Computed values

We ran SCAN+rVV10 on TiWAl10 [P312] (+1.5% biaxial strain in the (0001) plane, other dimensions held) and found that its average DOS within approximately ±0.4 eV of the Fermi level is 0.357 states/eV per atom and its spin polarization near EF is -29.30 %.
When Mg₃Sc₂Co₂ [C2/m, No. 12] is calculated with vdW-DF, the average DOS within approximately ±0.2 eV of the Fermi level is 0.709 states/eV per atom.
When Co2Cu5Ni5 [C2/m] (+0.75% biaxial strain in the (001) plane) is calculated with r²SCAN, the maximum distance from Cu to its first-shell neighbors is 2.574 Å and the strain along the (001) plane normal is -0.945 %.
We ran LDA on TiW₂Al₆ [C222, No. 21] and found that its average DOS within approximately ±0.2 eV of the Fermi level is 0.799 states/eV per atom.
We ran r²SCAN on LaZn₃Al [I4mm, No. 107] (pressurized to 2 GPa) and found that its volumetric strain is -2.512 %.
We ran HSE on In3GaN4 [I-42m] and found that its computed bandgap energy is 0.99 eV.
When Cu₂PbTe₃ [Imm2, No. 44] (fixed Cu₂SnTe₃ cell) is calculated with r²SCAN, the average nearest-neighbor distance is 2.596 Å and the mean distance between the lead site and the 4 closest atoms is 2.930 Å.
We ran r²SCAN on Sc₃NiGa₂Al₃ [P6̄2m, No. 189] and found that its atomic volume is 17.0 Å³/atom.
When SrTaSbO₆ [P312, No. 149] is calculated with MACE-MPA-0 (machine-learned potential), the compression modulus is 82 GPa.
When SrCaNi₄F₁₂ [C2/m, No. 12] (-1% (001) biaxial strain) is calculated with HSE, the atomic volume is 13.4 Å³/atom.
We ran LDA on TiMnRh₂ [P4/mmm, No. 123] (remark: not the ground state; doubtful: it relaxed to a cell whose proportions differ from the given one's by over 8%) and found that its orbital magnetic moment μL of the most magnetic species is 0.041 μB.
When C₁₂H₁₂Cl₄N₂Ni [P1̄, No. 2] is calculated with rVV10, the lowest optical-branch frequency at the BZ center (negative for an imaginary mode) is 47.34 cm-1.